First-principles data

* argutite (GeO2), Tc substituting for Ge (TcGe), charge 0, spin 3/2, about D2h symmetry, nucleus: Ge with 6 O at 1.86 to 1.91 Å, 3.46 Å from the atom with the most spin, mean of 4 alike: DD-PBE0 on HSE06 geometries quadrupole coupling eQVzz/h of ⁷³Ge 20.3 MHz, net spin on the atom (in its Voronoi cell) 0.003 electrons